Computed values

formula; symmetry; system; method; result
ordered Ta0.5Nb0.5C; P4/mmm; -; r²SCAN; "single-crystal elastic constant C13 161.5 GPa; single-crystal elastic constant C33 661.1 GPa; single-crystal elastic constant C44 176.7 GPa; ν_H 0.240; polycrystalline longitudinal sound velocity 7.390 km s⁻¹; polycrystalline transverse sound velocity 4.324 km s⁻¹"
GeSSeSn; R3m; -; optB88-vdW; "single-crystal elastic constant C13 25.01 GPa; single-crystal elastic constant C33 36.20 GPa; single-crystal elastic constant C44 25.71 GPa; ν_H 0.259; polycrystalline longitudinal sound velocity 3.610 km s⁻¹; polycrystalline transverse sound velocity 2.059 km s⁻¹"
tungsten mononitride; P-6m2; in the unit cell of TaN; GGA-PBE; "single-crystal elastic constant C13 202.2 GPa; single-crystal elastic constant C33 599.5 GPa; single-crystal elastic constant C44 74.99 GPa; ν_H 0.311; polycrystalline longitudinal sound velocity 5.571 km s⁻¹; polycrystalline transverse sound velocity 2.914 km s⁻¹"
Al3GaIn2P6; P3m1; -; GGA-PBE; "single-crystal elastic constant C13 35.50 GPa; single-crystal elastic constant C33 154.5 GPa; single-crystal elastic constant C44 32.90 GPa; ν_H 0.267; empirical-model Hv 6.045 GPa; polycrystalline longitudinal sound velocity 6.030 km s⁻¹"
magnesium germanium nitride; R-3m; -; GGA-PBEsol; "single-crystal elastic constant C13 53.73 GPa; single-crystal elastic constant C33 433.2 GPa; single-crystal elastic constant C44 131.2 GPa; ν_H 0.193; polycrystalline longitudinal sound velocity 8.557 km s⁻¹; polycrystalline transverse sound velocity 5.280 km s⁻¹"
AsBiCa4O; I4mm; -; r²SCAN; "single-crystal elastic constant C13 24.89 GPa; single-crystal elastic constant C33 87.00 GPa; single-crystal elastic constant C44 34.35 GPa"
RhAl; P3m1; -; r²SCAN; "single-crystal elastic constant C13 86.97 GPa; single-crystal elastic constant C33 360.1 GPa; single-crystal elastic constant C44 42.27 GPa; ν_H 0.311; polycrystalline longitudinal sound velocity 5.783 km s⁻¹; polycrystalline transverse sound velocity 3.028 km s⁻¹"
O6Pb2SnTi; P4/mmm; -; GGA-PBEsol; "single-crystal elastic constant C13 112.3 GPa; single-crystal elastic constant C33 293.7 GPa; single-crystal elastic constant C44 87.98 GPa"